With GGA-PBE, we obtain for monoclinic HfZrCoP (space group P2₁/m) (under uniaxial strain of -2.25% in the [100] direction) an electronic density of states near the Fermi level (within about 0.2 eV) of 0.833 states/eV per atom, an energy relative to the unstrained structure of 6.161 meV/atom and a uniaxial stress (tension positive) of -5.113 GPa.
With SCAN, we obtain for TaNb3N4 (space group C2/m) (at 10 GPa) an electronic density of states near the Fermi level (within about 0.2 eV) of 0.355 states/eV per atom.
With LDA, we obtain for tetragonal PtPd (space group I4₁/amd) an electronic density of states near the Fermi level (within about 0.2 eV) of 1.845 states/eV per atom and a ⟨vF⟩ of 2.938 10⁵ m/s.
With LDA, we obtain for hexagonal Co₂MoVP₄ (space group P6̄m2) (under uniaxial strain of -1.5% in the [0001] direction) an electronic density of states near the Fermi level (within about 0.2 eV) of 0.460 states/eV per atom, an energy relative to the unstrained structure of 2.916 meV/atom and a uniaxial stress (tension positive) of -4.736 GPa.